Computed values

r²SCAN run on Hf5TiIn2 (I4/mmm) finished: size of the In NMR quadrupolar coupling CQ = 264 MHz, highest In NQR frequency = 43.9 MHz
r²SCAN run on rhombohedral Sc₄NiZnGa₂ (R3̄m) finished: size of the Zn NMR quadrupolar coupling CQ = 2.71 MHz, highest Zn NQR frequency = 0.813 MHz, Ga-site Vzz = 0.07 ×10²¹ V/m², electric field gradient asymmetry η at the gallium nucleus = 0.00, size of the Ga NMR quadrupolar coupling CQ = 0.293 MHz, highest Ga NQR frequency = 0.147 MHz